Computed values

reaction Ir(EtCp)(cod)* → Ir(cyclo[CCH2CH2CHCHCH2CH2CH])(EtCp)* + H* on Ir(100), cod: 1,5-cyclooctadiene | harmonic transition-state theory on r2SCAN+rVV10//rev-vdW-DF2 (remark: the same calculation in rev-vdW-DF2 missed its lab check on barriers) | base-10 logarithm of the forward reaction rate constant in s⁻¹ at 200 °C: 8.5 | base-10 logarithm of the forward reaction rate constant in s⁻¹ at 300 °C: 9.4 | base-10 logarithm of the forward reaction rate constant in s⁻¹ at 400 °C: 10.0 | log10 of the reaction probability per incident gas molecule at 300 °C: 0.0